When monoclinic Ca2V3O8 in C2/m, monoclinic is calculated with r2SCAN+U (remark: the magnetic order is undecided), the maximum on-site magnetic moment is 0.81 Bohr magnetons, the magnetic polarization J is 0.22 T and the energy of the lowest non-ferromagnetic order relative to the ferromagnetic state is 0.0 meV per magnetic atom.
We ran r2SCAN+U on rhombohedral NiSi(BO3)2 in R-3, rhombohedral (remark: the magnetic order is undecided) and found that its maximum on-site magnetic moment is 1.74 Bohr magnetons, its magnetic polarization J is 0.29 T and its energy of the lowest non-ferromagnetic order relative to the ferromagnetic state is 0.0 meV per magnetic atom.
When hexagonal Mg2V3O8 in P63mc, hexagonal is calculated with r2SCAN+U (remark: the magnetic order is undecided), the maximum on-site magnetic moment is 0.81 Bohr magnetons, the magnetic polarization J is 0.26 T and the energy of the lowest non-ferromagnetic order relative to the ferromagnetic state is 0.0 meV per magnetic atom.
We ran r2SCAN on hexagonal Y3N in P6322, hexagonal and found that its maximum on-site magnetic moment is 0.18 Bohr magnetons, its magnetic polarization J is 0.27 T and its absolute DOS spin polarization at EF is 54 %.
We ran r2SCAN+U on orthorhombic CaBiFeO4 in P212121, orthorhombic and found that its maximum on-site magnetic moment is 3.88 Bohr magnetons, its magnetic polarization J is 0.00 T and its energy of the lowest non-ferromagnetic order relative to the ferromagnetic state is -164 meV per magnetic atom.
When tetragonal Ba2Mn2Ni4BeSiAs4 in I4/mmm, tetragonal is calculated with r2SCAN, the maximum on-site magnetic moment is 3.79 Bohr magnetons, the magnetic polarization J is 0.00 T, the absolute DOS spin polarization at EF is 0.00 % and the energy of the lowest non-ferromagnetic order relative to the ferromagnetic state is -471 meV per magnetic atom.
When ZnNi3O4 in P63/mmc is calculated with r2SCAN+U, the maximum on-site magnetic moment is 1.66 Bohr magnetons, the magnetic polarization J is 0.00 T and the energy of the lowest non-ferromagnetic order relative to the ferromagnetic state is -61 meV per magnetic atom.
When tetragonal TiCo2Pt in P4/mmm, tetragonal is calculated with r2SCAN, the maximum on-site magnetic moment is 1.44 Bohr magnetons, the magnetic polarization J is 0.42 T and the absolute DOS spin polarization at EF is 90 %.
When monoclinic CaZr5C3 in P2/c, monoclinic is calculated with r2SCAN (remark: the magnetic order is undecided), the maximum on-site magnetic moment is 0.17 Bohr magnetons, the magnetic polarization J is 0.02 T and the absolute DOS spin polarization at EF is 2 %.
We ran r2SCAN+U on monoclinic Cr(SO4)F in C2/c, monoclinic and found that its maximum on-site magnetic moment is 2.39 Bohr magnetons, its magnetic polarization J is 0.00 T and its energy of the lowest non-ferromagnetic order relative to the ferromagnetic state is -4 meV per magnetic atom.
When orthorhombic Ru2VO6 in Pnnm, orthorhombic is calculated with r2SCAN+U, the maximum on-site magnetic moment is 0.91 Bohr magnetons, the magnetic polarization J is 0.00 T and the energy of the lowest non-ferromagnetic order relative to the ferromagnetic state is -47 meV per magnetic atom.
We ran r2SCAN on monoclinic Ga2V4S7 in C2/m, monoclinic and found that its maximum on-site magnetic moment is 2.32 Bohr magnetons, its magnetic polarization J is 0.00 T and its energy of the lowest non-ferromagnetic order relative to the ferromagnetic state is -233 meV per magnetic atom.